formula & symmetry & case & method & result \\
\hline
YTi2Rh3 & P4/mmm, No. 123 & (110) face, 8.7 Å thick layer & MACE-MPA-0 (machine-learned potential) & surface energy 1.31 J/m2 \\
Ti3TaC3 & Cmcm, No. 63 & - & r2SCAN & lattice constant a 8.712 Å; lattice constant b 8.630 Å; lattice constant c 4.327 Å; density 7.363 g/cm³; mean distance to the nearest neighbour 2.117 Å; mean distance from Ti to its 5 nearest neighbours 2.152 Å \\
TaRh3 & P63/mmc, No. 194 & (0001) face, 6.6 Å thick layer & r2SCAN & mean distance to the nearest neighbour 2.648 Å; distance between the film's outermost nuclei 4.369 Å; shortest distance between two atoms 2.615 Å \\
AgLiCdSiSe4 & I-4, No. 82 & - & HSE06 & onset of strong absorption (10 per μm) 3.401 eV; reflectance at 589 nm 18.46 %; refractive index at 589 nm 2.506; extinction coefficient at 589 nm 0.001; refractive index at 193 nm 2.211; extinction coefficient at 193 nm 1.277 \\
MgAg3ZnGa & P21/m, No. 11 & neutral gallium on the zinc site, 36 atoms/cell & r2SCAN & mean outward shift of the defect site's first shell of neighbours 0.022 Å; largest shift of a host atom 0.055 Å \\
TiRuGe & Pnma, No. 62 & neutral ruthenium vacancy, 24 atoms/cell & SOGGA & density of states within about 0.4 eV of the Fermi level 0.671 states/eV per atom \\
HgZn5Te6 & R3, No. 146 & - & r2SCAN & lattice constant a 7.558 Å; lattice constant c 21.55 Å \\
ZrFe4Si2 & P42/mnm, No. 136 & (001) face, 3.7 Å thick layer & r2SCAN & density of states within about 0.2 eV of the Fermi level 0.625 states/eV per atom; spin polarisation near the Fermi level -91.32 %; largest spin moment on one atom 3.071 μB \\